{"formula": "CoPtNi₂Si₄", "sg": "Pm, No. 6", "case": "silicon-site gallium (site 2 of 4), 12.5% Ga-doped", "xc": "DFT (PBEsol)", "DOS within ~0.4 eV of EF [states/eV per atom]": 0.295}
{"formula": "copper", "sg": "Fm-3m, No. 225", "xc": "DFT (PBEsol)", "DOS within ~0.4 eV of EF [states/eV per atom]": 0.326}
{"formula": "iron palladium", "sg": "P6₃/mmc, No. 194", "case": "neutral iron monovacancy, calculated in a cell of 36 atoms", "xc": "r2SCAN meta-GGA", "DOS within ~0.4 eV of EF [states/eV per atom]": 0.840, "spin polarization near EF [%]": -67.24, "net spin magnetization integrated over the cell [μ_B]": 58.77, "maximum atom-resolved spin moment [μ_B]": 3.181}
{"formula": "Si₅C", "sg": "P3m1, No. 156", "case": "carbon-site nitrogen, 1-in-4 replacement", "xc": "DFT (PBE)", "DOS within ~0.4 eV of EF [states/eV per atom]": 0.151}
{"formula": "titanium aluminum carbide 312", "sg": "P6₃/mmc, No. 194", "xc": "DFT (PBEsol)", "DOS within ~0.4 eV of EF [states/eV per atom]": 0.321}
{"formula": "SnSi₂CGe₂", "sg": "Cm, No. 8", "case": "tin-site bismuth (next to 2 C), 25% Bi-doped", "xc": "DFT-LDA", "DOS within ~0.4 eV of EF [states/eV per atom]": 0.206}
{"formula": "Pt₉AuHg₂P₂", "sg": "Cm, No. 8", "case": "far configuration", "xc": "MS2", "DOS within ~0.4 eV of EF [states/eV per atom]": 0.354}
{"formula": "C15 CaPt₂", "case": "calcium-site hafnium, 1-in-8 replacement", "xc": "DFT (PBE)", "DOS within ~0.4 eV of EF [states/eV per atom]": 0.628}